Computed values

monoclinic zirconia, Hf–O defect pair (Hf_{Zr}–O_{i}), charge -1, spin 1/2, about C1 symmetry, nucleus: Zr with 8 O at 2.07 to 2.36 Å, 2.21 Å from the atom with the most spin | DD-PBE0 on HSE06 geometries (remark: this charge is never the stable one; the isotropic part lacks core polarization) | anisotropic component (A∥ − A_iso)/2 of the ⁹¹Zr hyperfine tensor 0.45 MHz